First-principles data

platinum trifluoride (space group R3̄c, no. 167) / r2SCAN / mass per unit volume 7.635 g/cm3 / avg. NN distance r_NN 2.045 Å / c-axis length 14.73 Å / mean distance between the platinum site and the 6 closest atoms 2.045 Å
Pb6 S5 Se1 (space group C2/m, no. 12) / PBEsol / polycrystalline shear modulus in the Voigt-Reuss-Hill approximation 32.18 GPa / Hill Young's modulus E_H 81.63 GPa / Poisson's ratio (Voigt–Reuss–Hill average) 0.268 / longitudinal sound speed in the polycrystalline material 3.599 km/s / transverse acoustic velocity v_T in polycrystalline form 2.026 km/s
Al1 Cu1 Ta1 (space group Imma, no. 74) / LAK (remark: doubtful: it includes the strain energy of another functional's geometry) / enthalpy of formation -0.32 eV per atom
Al3 As3 Ga1 Sb1 (space group Cm, no. 8), (100) biaxial strain, ε = -0.5% / GFN1-xTB (tight binding) (remark: without LO-TO splitting) / highest phonon wavenumber at q = 0 (without LO–TO splitting) 363 1/cm
ScGaAl2N4 (space group P3m1) / r2SCAN / enthalpy of formation -1.38 eV per atom
Au3 S3 Se1 V1 (space group R3m, no. 160) / PBEsol (remark: doubtful) / low-frequency dielectric constant 10.2
AZTS (space group Pc, no. 7) / HSE06 / average bond length from Sn to its 4 closest atoms 2.409 Å
alpha-Sr₂VO₄, (001) biaxial strain, ε = +3% / r2SCAN / net spin moment 0.14 μB/atom